the reaction CH3* → CH2* + H* on Mo(110) precovered with 5.3 CH3 per nm², 1.12 nm² cell by optB88-vdW//rev-vdW-DF2 (remark: not checked against measurements; the layer rearranges into a higher form than its reference, and a lower one may exist) -> ΔE of reaction with adsorbates at infinite separation -0.43 eV